Simulation summary

With r2SCAN+rVV10, we obtain for the (001) surface plane of La2PdSe3 (lanthanum palladium selenide) (Pnma) (remark: may be polar) an E_surf of 0.81 J/m².

Calculations on the (11-23) surface plane of V3Mn3Si2 (vanadium manganese silicide) (R32) with r²SCAN yield an E_surf of 2.22 J/m².

With r2SCAN+U, we obtain for the (10-14) surface of NiGeO3 (R3c) (remark: may be polar) an E_surf of 1.58 J/m².

With r²SCAN, we obtain for the (10-10) surface plane of Sr9Pb3N2 (strontium lead nitride) (P-3m1) an E_surf of 0.59 J/m².

With r²SCAN, we obtain for the (320) surface plane of CdBeS2 (cadmium beryllium sulfide) (Pna21) an E_surf of 0.48 J/m².

With r2SCAN+rVV10, we obtain for the (310) surface plane of Na2PdP (sodium palladium phosphide) (Cmcm) an E_surf of 0.68 J/m².

Calculations on the (001) surface plane of Ga3AsTeSe2 (Cm) with r2SCAN+rVV10 (remark: may be polar) yield an E_surf of 0.62 J/m².

With r2SCAN+rVV10, we obtain for the (011) surface of Zn(N3)2 (P21/c) an E_surf of 0.23 J/m².